{"formula": "In4N3P", "sg": "I-42m", "xc": "DFT-PBEsol", "heat of formation [eV atom⁻¹]": 0.0}
{"formula": "cubic V3Si", "xc": "r2SCAN-L", "heat of formation [eV atom⁻¹]": -0.4, "observed": "formation enthalpy = -36 kcal/mol (298 K)"}
{"formula": "InAlPBi", "sg": "Pmc21", "xc": "revTPSS", "remark": "doubtful: it includes the strain energy of another functional's geometry", "heat of formation [eV atom⁻¹]": 0.0}
{"formula": "Mg4HgZnTe6", "sg": "P3m1", "xc": "DFT-HSE06", "heat of formation [eV atom⁻¹]": -0.8}